Computed values

MnPdPt2 (space group I4/mmm) by r2SCAN meta-GGA → optical absorption per unit volume of a small spherical particle in water between 400 and 700 nm 12 μm²/μm³, optical absorption per unit volume of a small spherical particle in water between 700 and 1350 nm 3.9 μm²/μm³
LaCr3Ti4O12 (space group Im-3) by r2SCAN+U → bare plasma frequency ωpl 1.37 eV, rms Fermi velocity ⟨v_F²⟩^(1/2) 2.28 ×10⁵ m/s, ρ0 × λ 61.4 ×10⁻¹⁶ Ω m², current spin polarization 100 %